Calculated properties

We ran MACE-MPA-0 (machine-learned potential) on Ga substituting for Ge in ThGe (Fm-3m) (1 in 16) and found that its substitution energy is 1.19 eV.

When Pd_Si (6-fold site) in γ-silicon nitride (Fd-3m) (Pd doping level: 16.7%) is calculated with HSE06, the a is 7.844 Å, the average distance from the dopant site to its 6 nearest neighbors is 1.991 Å and the ΔV_atom/V_atom is 5.238 %.

We ran PBEsol on cubic Ni8CrIn7 (Fd-3m) (well-separated dopants) (remark: doubtful) and found that its pair interaction energy E_int (negative values indicate attraction) is 0.072 eV.

When As_Co in cubic V3Co (Pm-3n) (1-in-8 replacement) is calculated with WC (remark: doubtful: the average over energy may be far from the value at the Fermi level itself, and can even change the other way), the density of states within about 0.4 eV of the Fermi energy is 1.060 states/eV per atom.